Simulation summary

TiRu4Al3 [P4/mmm, tetragonal] was studied in LDA (remark: doubtful: it includes the strain energy of another functional's geometry), where its enthalpy of formation equals -0.7 eV atom⁻¹.
Within PBEsol+SOC, Gd2Si2O7 [C2/m] (at 20 GPa) is found to have a maximum site-projected spin moment of 6.733 Bohr magnetons and a magnitude of the largest atomic orbital magnetic moment of 0.016 Bohr magnetons.